r2SCAN+U predicts that KCoO2 (space group P4/nmm) has a mass per unit volume of 3.78 g/cm^3 and an energy above the lowest-energy combination of other phases of -32 meV atom⁻¹. In the lab, it shows a density of 3.65 g/cm³ (tetragonal, powder, directly measured, not X-ray density).
r2SCAN meta-GGA predicts that ScGe (space group Pnma) has a mass per unit volume of 5.13 g/cm^3, an energy above the lowest-energy combination of other phases of 13 meV atom⁻¹, a cohesion energy of 4.84 eV/atom and a D(E_F) of 0.42 per eV per atom.
r2SCAN+rVV10 gives NaTa4Ni20Cu4Te4 (space group I4/mmm) a mass per unit volume of 9.29 g/cm^3, an energy above the lowest-energy combination of other phases of 18 meV atom⁻¹, a cohesion energy of 5.07 eV/atom and a D(E_F) of 0.29 per eV per atom.
r2SCAN+rVV10 predicts that Ca4CuB3N6 (space group Im-3m) has a mass per unit volume of 3.17 g/cm^3, an energy above the lowest-energy combination of other phases of 117 meV atom⁻¹ and a cohesion energy of 5.48 eV/atom.
r2SCAN meta-GGA predicts that CsCo4O8 (space group P6_3/mmc) has a mass per unit volume of 4.28 g/cm^3, an energy above the lowest-energy combination of other phases of 11 meV atom⁻¹, a cohesion energy of 4.56 eV/atom and a D(E_F) of 0.32 per eV per atom.
r2SCAN meta-GGA gives CuMg30GaV16O72 (space group P3) a mass per unit volume of 3.95 g/cm^3, an energy above the lowest-energy combination of other phases of 70 meV atom⁻¹ and a cohesion energy of 5.55 eV/atom.
r2SCAN+rVV10 predicts that KCuHfTe3 (space group Cmcm) has a mass per unit volume of 6.43 g/cm^3, an energy above the lowest-energy combination of other phases of -25 meV atom⁻¹ and a cohesion energy of 4.11 eV/atom.
r2SCAN meta-GGA gives Tm6AgTe2 (space group P-62m) a mass per unit volume of 9.71 g/cm^3, an energy above the lowest-energy combination of other phases of 45 meV atom⁻¹ and a D(E_F) of 0.89 per eV per atom.
r2SCAN meta-GGA gives AcRu2Ge2 (space group I4/mmm) a mass per unit volume of 9.64 g/cm^3, an energy above the lowest-energy combination of other phases of -177 meV atom⁻¹, a cohesion energy of 5.48 eV/atom and a D(E_F) of 0.33 per eV per atom.
r2SCAN+rVV10 gives HgGa2Se2S2 (space group P-4m2) a mass per unit volume of 5.45 g/cm^3, an energy above the lowest-energy combination of other phases of 162 meV atom⁻¹ and a cohesion energy of 3.10 eV/atom.
r2SCAN+rVV10 gives Cs8PdI6 (space group Fm-3m) a mass per unit volume of 3.58 g/cm^3, an energy above the lowest-energy combination of other phases of 74 meV atom⁻¹ and a cohesion energy of 2.66 eV/atom.
r2SCAN+rVV10 predicts that Cs3Mg2F7 (space group I4/mmm) has a mass per unit volume of 4.87 g/cm^3, an energy above the lowest-energy combination of other phases of 17 meV atom⁻¹ and a cohesion energy of 4.47 eV/atom.